First-principles data

Task: estimate the HSEsol result for MgLaPd2Al (I-4m2).
Answer: theoretical energy band gap 0.00 eV

Q: What does HSEsol give for Nb₄Ir₄Ga₂BiSb (I-4)?
A: The Debye temperature from elastic constants is 331.3 K.

Task: estimate the DFT-PBEsol result for Mn₂Fe₂PdNi (P2/m) (remark: doubtful: two programs disagree under PBEsol).
Answer: V/N 11.2 Å³ per atom

Task: estimate the DFT-PBEsol result for Ba2ZrGeO6 (Fm-3m) (remark: without LO-TO splitting).
Answer: highest phonon wavenumber at q = 0 (without LO–TO splitting) 748 cm^-1